First-principles data

Within DFT-r2SCAN, the (100) surface of La (Im-3m) (ending in La over La) is found to have a surface energy of 0.64 J/m2.
The (010) facet of ordered Mg$_{0.25}$Hg$_{0.75}$Te (Pmn2$_{1}$) (MgHgTe$_{2}$ termination above Hg$_{2}$Te$_{2}$) was studied in r2SCAN+rVV10, where its surface energy equals 0.30 J/m2.
Within DFT-r2SCAN, the (101) facet of InZn$_{2}$AgS$_{4}$ (I$\bar{4}$2m) (a half layer of Ag termination above S) is found to have a surface energy of 0.52 J/m2.
The (110) facet of FeBiCa$_{2}$O$_{6}$ (C2/m) (a half layer of Bi termination above O) was studied in r2SCAN+U, where its surface energy equals 1.09 J/m2.
The (001) facet of CCPS (CuCrP$_{2}$S$_{6}$) (P2$_{1}$/c) (6 S termination above Cu) was studied in r2SCAN+rVV10, where its surface energy equals 0.16 J/m2.
The (100) surface of FeN2 (Pnnm) (ending in N over Fe) was studied in DFT-r2SCAN, where its surface energy equals 1.61 J/m2.
Within r2SCAN+U, the (102) facet of MnFeB$_{2}$O$_{6}$ (P$\bar{1}$) (O termination above O and MnFeB$_{2}$O$_{2}$) is found to have a surface energy of 0.78 J/m2.
The (010) facet of Pd$_{5}$Fe (Cmmm) (2 Pd termination above FePd) was studied in DFT-r2SCAN, where its surface energy equals 1.64 J/m2.